DFT results

interstitial H in amorphous InGaZnO4 of low density (5.24 g/cm³), 168-atom sample no. 4 by HSE06 (relaxed in HSE06) + transition-state theory with r²SCAN prefactors (remark: a learned potential made the glass; the activation energy is too high, to judge by measurements) → log10 of the defect's diffusivity in cm²/s (at 100 °C, Fermi level at the conduction band minimum, with trapping at charge -1) -19.1, log10 of the defect's diffusivity in cm²/s (at 200 °C, Fermi level at the conduction band minimum, with trapping at charge -1) -15.6, log10 of the defect's diffusivity in cm²/s (at 300 °C, Fermi level at the conduction band minimum, with trapping at charge -1) -13.3, log10 of the defect's diffusivity in cm²/s (at 400 °C, Fermi level at the conduction band minimum, with trapping at charge -1) -11.7